First-principles data

F on O's site in amorphous Ga2O3, at an O site originally bonded to Ga at 1.84 Å, Ga at 1.84 Å, Ga at 1.91 Å by DFT-r2SCAN (remark: a learned potential made the glass; not checked against measurements; one site in one model; one of its charges may have a lower form; may include the glass's own relaxation; the ion has left its site, so it's more like an interstitial near a neutral vacancy; includes a lasting rearrangement of the glass) => charge-state transition level (−1/+1) under the CBM -0.28 eV
amorphous indium gallium zinc oxide (In:Ga:Zn = 1:1:2 in atomic ratio) with interstitial oxygen, at a site where it rests at charge 0 as a peroxide ion, with O bonded to Zn at 1.97 Å, In at 2.17 Å, and O bonded to Zn at 2.06 Å, Zn at 2.06 Å, Zn at 2.41 Å by DD-PBE0 (remark: a learned potential made the glass; not checked against measurements, and a related check on crystals missed; a single hole may be bound too weakly; one site in one model) => charge-state transition level (−1/0) under the CBM 0.71 eV, charge-state transition level (−2/−1) under the CBM 1.77 eV, charge-state transition level (−1/0) referenced to the VBM 2.84 eV, charge-state transition level (−2/−1) referenced to the VBM 1.77 eV